rhombohedral LiSnCl3 in R3c, no. 161 by r²SCAN -> magnetic moment per atom 0.00 μ_B/atom
Eu2ZnGe3 in P63/mmc by r²SCAN -> density ρ 7.04 g/cm³, energy relative to competing phases -14 meV per atom, cohesive energy 3.56 eV/atom, DOS at the Fermi level 0.34 per eV per atom
fluorite CaF2 by HSE -> calculated VBM–CBM gap 9.45 eV; vs measured: band gap = 12.0 eV (fluorite)
monoclinic GdNi2B2(110) in C2/c, no. 15 by r²SCAN -> γ_surf 1.92 J m-2